Calculated properties

With r²SCAN, we obtain for the CdN2Si(010) surface (Pna21, no. 33) (6.7 Å thick) an electron affinity of 3.98 eV.